DFT results

* ordered Zr$_{0.5}$Ti$_{0.5}$SeTe, substitutional I impurity at the Se site (ISe) (next to 2 Ti and 1 Zr) in a sheet, 25% I: DFT (PBE) thickness d from the bottommost to the topmost atom 3.682 angstrom, average bond length at the dopant site (3 nearest neighbors) 2.943 angstrom, change in the in-plane area per atom 1.646 %
* TiSSe, neutral Se monovacancy (VSe) in a sheet, 36-atom cell: DFT (PBE) thickness d from the bottommost to the topmost atom 3.153 angstrom, average outward relaxation of the first-neighbor shell around the defect 0.350 angstrom, maximum atomic displacement in the host lattice 0.356 angstrom
* MoSTe, neutral Te monovacancy (VTe) in a sheet, under +1% of biaxial strain in its plane, 36-atom cell: DFT (PBE) thickness d from the bottommost to the topmost atom 3.512 angstrom, average outward relaxation of the first-neighbor shell around the defect -0.055 angstrom, maximum atomic displacement in the host lattice 0.138 angstrom
* brucite MgH$_{2}$O$_{2}$ (P$\bar{3}$m1), 2D sheet, 3 layers: PBE+D3(BJ) thickness d from the bottommost to the topmost atom 13.24 angstrom, mean spacing of neighbouring layers 4.608 angstrom
* BiSbSTe$_{2}$, substitutional P impurity at the Te site (PTe) (next to 2 Bi and 1 Sb) in a sheet, 12.5% P: DFT (PBEsol) thickness d from the bottommost to the topmost atom 7.016 angstrom, average bond length at the dopant site (3 nearest neighbors) 2.664 angstrom, change in the in-plane area per atom -1.611 %
* Au, (111) thin film, about 12 Å thick, with Ag for the outermost Au: DFT (PBEsol) (remark: doubtful) thickness d from the bottommost to the topmost atom 9.386 angstrom
* Bi$_{5}$SbTe$_{9}$, neutral Te monovacancy (VTe) (site 5 of 9) in a sheet, 30-atom cell: r2SCAN meta-GGA thickness d from the bottommost to the topmost atom 7.521 angstrom, average outward relaxation of the first-neighbor shell around the defect -0.106 angstrom, maximum atomic displacement in the host lattice 0.421 angstrom
* BiSb$_{3}$S$_{3}$Te$_{3}$, neutral S monovacancy (VS) (next to 1 Bi and 2 Sb) in a sheet, 20-atom cell: DFT (PBE) thickness d from the bottommost to the topmost atom 7.140 angstrom, average outward relaxation of the first-neighbor shell around the defect 0.010 angstrom, maximum atomic displacement in the host lattice 0.139 angstrom
* GaSe, neutral Ga-on-Se antisite defect (GaSe) in a sheet, 36-atom cell: DFT (PBEsol) thickness d from the bottommost to the topmost atom 4.915 angstrom, average outward relaxation of the first-neighbor shell around the defect 0.187 angstrom, maximum atomic displacement in the host lattice 0.216 angstrom
* ordered In$_{0.5}$Ga$_{0.5}$Se, neutral Ga monovacancy (VGa) in a sheet, 32-atom cell: DFT (PBE) thickness d from the bottommost to the topmost atom 5.244 angstrom, average outward relaxation of the first-neighbor shell around the defect -0.612 angstrom, maximum atomic displacement in the host lattice 1.207 angstrom
* BaPbSn$_{2}$F$_{8}$, neutral F monovacancy (VF) (site 4 of 4) in a sheet, 24-atom cell: DFT (PBE) thickness d from the bottommost to the topmost atom 6.546 angstrom, maximum atomic displacement in the host lattice 0.394 angstrom
* Li4NH, (001) film, about 10 Å thick, with Cu for the outermost Li: DFT (PBEsol) thickness d from the bottommost to the topmost atom 8.805 angstrom, separation between a replacement atom and the closest atom in the rest of the thin film 1.759 angstrom
* GeS2, Ga substituting for Ge in a sheet, 12.5% Ga: DFT (PBEsol) thickness d from the bottommost to the topmost atom 2.962 angstrom, average bond length at the dopant site (4 nearest neighbors) 2.304 angstrom, change in the in-plane area per atom -0.683 %
* WSTe, neutral S monovacancy (VS) in a sheet, 36-atom cell: r2SCAN meta-GGA thickness d from the bottommost to the topmost atom 3.474 angstrom, average outward relaxation of the first-neighbor shell around the defect -0.033 angstrom, maximum atomic displacement in the host lattice 0.092 angstrom
* ScBiSb$_{2}$Te$_{6}$, neutral Bi-on-Te antisite defect (BiTe) (site 5 of 6) in a sheet, 20-atom cell: r2SCAN meta-GGA thickness d from the bottommost to the topmost atom 7.462 angstrom, average outward relaxation of the first-neighbor shell around the defect -0.065 angstrom, maximum atomic displacement in the host lattice 0.111 angstrom
* hexagonal H$_{2}$CdO$_{2}$, 2D sheet, 1 layer: rev-vdW-DF2 thickness d from the bottommost to the topmost atom 4.159 angstrom, unit-cell parameter a 3.542 angstrom